LAK on r2SCAN geometries run on amorphous InGaZnO4 (cooled at 270 K/ps), O atom (of a hydroxyl; neighbours Ga at 2.02 Å (which has 5 O), Zn at 2.07 Å (5 O), In at 2.23 Å (5 O); H at 0.974 Å; 0.97 Å from the defect) at interstitial H (charge +1; as a hydroxyl; nearest metals Zn at 2.6 Å, Ga at 2.7 Å, In at 2.7 Å, Zn at 2.7 Å and Zn at 2.8 Å) (remark: such values missed their lab check; a learned potential made the glass) finished: oxygen-17 quadrupolar coupling C_Q = -6.25 MHz, EFG tensor asymmetry = 0.36